DFT results

Compound	System	Method	Remark	Average tilt of the tails away from the perpendicular to the surface [°]
bare (101) surface of anatase TiO$_2$	ordered monolayer of the amine C4H11N (R-NH2 → RNH2*, R = butyl), molecules packed at 3.45 per nm², 2 to a cell	rev-vdW-DF2	this kind of calculation missed its lab check; such tilts were far too large	63
unfunctionalized TiN(100)	ordered monolayer of the thiol C10H5F17S (R-SH → RS* + ½ H2, R = 1H,1H,2H,2H-perfluorodecyl), molecules packed at 3.74 per nm², 2 to a cell	rev-vdW-DF2	this kind of calculation missed its lab check; such tilts were far too large	20
bare Au(111)	ordered monolayer of the thiol C6HF5S (R-SH → RS* + ½ H2, R = pentafluorophenyl), 3.43 molecules per nm², 2 per cell	rev-vdW-DF2	this kind of calculation missed its lab check; without the metal adatoms that real thiolates bind; such tilts were far too large; without the herringbone reconstruction	40
bare Mo(110)	ordered monolayer of the thiol C12H23F3S (R-SH → RS* + ½ H2, R = 12,12,12-trifluorododecyl), 4.09 molecules per nm², 2 per cell	rev-vdW-DF2	this kind of calculation missed its lab check; such tilts were far too large	43
H-terminated Si(111) (one H per surface Si atom)	ordered monolayer of the alkene C20H40 (Si-H* + R-CH=CH2 → Si-CH2CH2R*, R = octadecyl), molecules packed at 3.13 per nm², 2 to a cell	rev-vdW-DF2	this kind of calculation missed its lab check; such tilts were far too large	58
bare Cu(111)	ordered monolayer of the phosphonic acid C10H6F17O3P (R-PO(OH)2 → RPO3* + H2, R = 1H,1H,2H,2H-perfluorodecyl), 3.64 molecules per nm², 2 per cell	rev-vdW-DF2	this kind of calculation missed its lab check; such tilts were far too large	29.5